Calculated properties

When the aqueous cleavage of the Si-N bond of Si(NHSiH3)3-NH2 (a cluster model of silicon nitride) by HO2⁻ (keeping its O-O bond) (3 further explicit waters, etchant at 1 mol/L, associative path) is calculated with LC-ωPBE-D3(BJ)/SMD//B3LYP-D4 (remark: this method missed its lab check; the change with temperature is unreliable; ωB97M-V's Si-N barriers are far below those from measured etch rates), the log10 of the Eyring rate constant per bond (s⁻¹) at 80 °C and 1 M etchant is 4.4.